Simulation summary

| formula | functional | electron effective mass along the a axis [mₑ] | electron effective mass along b [mₑ] | conduction-band effective mass along c [mₑ] |
|---|---|---|---|---|
| Ag2NiAlF7 weberite | r2SCAN+U | 0.55 | 0.57 | 0.59 |